Calculated properties

- B2 FeCo (Pm-3m): Meep, on r²SCAN wire-grid polarizer extinction ratio at 365 nm 39.2 dB, transmission of the wire grid at 365 nm 66 %
- ZrSn₂O₆ (P-31m, No. 162): r2SCAN mass density 6.41 g/cm³, energy above the convex hull of competing phases 99 meV per atom, cohesive energy per atom 5.64 eV atom⁻¹